In-Ga-O in the amorphous phase (In:Ga at. ratio 1:2), 48 Ga atoms, pristine, quenched model 6
functional: DFT (r2SCAN)
remark: not checked against measurements; a learned potential made the glass
average initial-state Ga 1s binding energy shift of the 33 atoms coordinated by 4 O, relative to the average over all Ga atoms: 0.04 eV
average initial-state Ga 1s binding energy shift of the 14 atoms coordinated by 5 O, relative to the average over all Ga atoms: -0.07 eV